Calculated properties

- Tl2MnNp2Se6 (C2/m): r²SCAN+rVV10 volume 29.8 Å³ per atom
- C14H14N2NiO5S2 (P-1): r²SCAN+rVV10 elastic constant (C11) 23.6 GPa, elastic constant (C12) 10.0 GPa, elastic constant (C13) 10.8 GPa, elastic constant (C22) 27.4 GPa, elastic constant (C23) 16.2 GPa, elastic constant (C33) 21.2 GPa
- CaMgPt2P2 (#26): DFT (r2SCAN) width of hyperbolic range 0.28 eV, mean interband ε2 from 800 to 2500 nm 5.5
- ZnO (zinc oxide) (#108): DFT (r2SCAN) elastic constant (C11) 162 GPa, elastic constant (C12) 136 GPa, elastic constant (C13) 101 GPa, elastic constant (C33) 187 GPa, elastic constant (C44) 34.7 GPa, elastic constant (C66) 73.1 GPa
- Fe2MnGe (#216): DFT (r2SCAN) electrons per atom (filled shells, Fe 3d) 6.8, band centre from the Fermi level (filled shells, Fe 3d) -2.61 eV, electrons per atom (filled shells, Mn 3d) 5.8, band centre from the Fermi level (filled shells, Mn 3d) -2.83 eV, electrons per atom (filled shells, Ge 4s) 1.5, band centre from the Fermi level (filled shells, Ge 4s) -10.18 eV
- FeB2 (iron diboride) (#194): DFT (r2SCAN) reflectance (450 nm) 49 %, reflectance (550 nm) 47 %, reflectance (633 nm) 47 %, reflectance (650 nm) 48 %
- CsSnIBr2 perovskite (#123): r²SCAN+rVV10 energy above hull 20 meV/atom, cohesive energy 2.97 eV/atom, density 4.34 g/cm³, formation energy with spin-orbit coupling -1.231 eV/atom
- Y3Sc2Rh3 (#63): DFT (r2SCAN) field gradient Vzz (Sc) 0.74 ×10²¹ V/m², field gradient's asymmetry (Sc) 0.81, quadrupole coupling size (Sc) 3.95 MHz, highest NQR line (Sc) 0.786 MHz
- Ag2ZnAuCl6 (#1): r²SCAN+rVV10 energy above hull 80 meV/atom, cohesive energy 2.73 eV/atom, density 4.75 g/cm³, formation energy with spin-orbit coupling -0.753 eV/atom
- Ba2MnPd3Sb4 (#115): r²SCAN+rVV10 field gradient Vzz (Ba) 2.79 ×10²¹ V/m², field gradient's asymmetry (Ba) 0.57, quadrupole coupling size (Ba) 15.9 MHz, highest NQR line (Ba) 8.36 MHz, field gradient Vzz (Mn) 0.69 ×10²¹ V/m², field gradient's asymmetry (Mn) 0.00
- Ag3OF2 (C2/m): DFT (r2SCAN) nearest neighbours (Ag–O) 2.17 Å, nearest neighbours (Ag–F) 2.22 Å
- La2Pd4CuZn3 (#115): DFT (r2SCAN) width of hyperbolic range 0.00 eV, mean interband ε2 from 800 to 2500 nm 43
- C15H13N3O5 (#2): r²SCAN+rVV10 nearest neighbours (H–O) 0.99 Å, nearest neighbours (H–N) 1.02 Å, nearest neighbours (C–H) 1.08 Å, nearest neighbours (O–N) 1.23 Å, nearest neighbours (C–O) 1.25 Å, nearest neighbours (C–N) 1.29 Å
- La3Co (#193): DFT (r2SCAN) nearest neighbours (La–Co) 2.77 Å
- PdSO4 (Cc): r²SCAN+rVV10 elastic constant (C11) 135 GPa, elastic constant (C12) 52.1 GPa, elastic constant (C13) 5.5 GPa, elastic constant (C22) 133 GPa, elastic constant (C23) 4.7 GPa, elastic constant (C33) 31.5 GPa
- Zr2FeAu (P4/mmm): DFT (r2SCAN) permittivity at 633 nm (ε1) 1.3, permittivity at 633 nm (ε2) 16